{"formula": "Hg2TeSe", "sg": "P-4m2", "xc": "Stillinger-Weber (force field)", "volume [Å3/atom]": 30.8}